crystal	case	functional	remark	shortest bond length between an O atom of the adsorbate and an Ni atom of the surface [Å]	maximum adsorption-induced O–H bond length change [Å]
OH adsorbed on bare NiO(100)	coverage 0.73 per nm², intact	r2SCAN+rVV10	the gap nearly closes, so it's sensitive to the cell and method; no Hubbard U	1.82	-0.007